Computed values

Compound	Space group	System	Functional	Remark	Result
monoclinic AuAgW16	C2/m	-	PET-MAD-S 1.6 (machine-learned potential)	-	ΔEf 0.2 eV/atom
monoclinic Sr5N2Se2	C2/m	at 4 GPa	DFT-HSE06	-	calculated min. direct gap 1.925 eV; hole eff. mass (directional harmonic avg.) 1.164 m_0
trigonal SnNiAuAg	P3m1	at 10 GPa	DFT-PBEsol	doubtful	average Fermi velocity 5.985 10⁵ m/s
SrCoGaO6	P-31m	-	DFT-r2SCAN	-	calculated bandgap 0.0 eV
rhombohedral Zr3O	R-3c	(11-20) biaxial strain, ε = +1%	DFT-PBEsol	-	N(E) within ~0.2 eV of EF 0.452 states/eV per atom; strain energy per atom 2.252 meV/atom; average in-plane stress (σxx + σyy)/2 (tensile > 0) 2.034 GPa
monoclinic Pb5Mg2S5Se2	Cm	-	DFT-r2SCAN	-	atomic volume 25 Å3/atom
tetragonal Cu3NbV2	P4/mmm	-	TM	-	ΔEf 0.1 eV/atom
trigonal TaMoTiC3	P3m1	at 12 GPa	vdW-DF3-opt2	-	calculated bandgap 0.0 eV